{"compound": "In2Se2Te monolayer, α-In2Se3 structure, selenium-indium-selenium-indium-tellurium from the bottom", "system": "the polar form is the one with its fourfold metal below, uniform polarization reversal at fixed lattice, starting with the fourfold metal below and sixfold above, s is the path length over all atoms", "method": "r2SCAN+rVV10", "remark": "not checked against measurements; rough, as the gap is nearly or fully closed", "energy change from the starting configuration at s = 5.07 Å [meV per 5-atom cell]": -1.9}